Calculated properties

formula; system; functional; remark; ground-state partial charge on Al from Bader analysis [e]; QTAIM charge of Al in the presence of the core hole, including the hole's charge [e]
bare α-Al2O3(0001); "surface Al atom (bonded to 3 O, and to Cl of the adsorbate; 0.5 Å above the adsorbate-free surface's top heavy atom) beside the adsorbed product of the step HfCl4 → HfCl3* + Cl*, coverage 0.73 per nm²"; r2SCAN on r2SCAN+rVV10 geometries; the product may have lower forms; 2.47; 2.90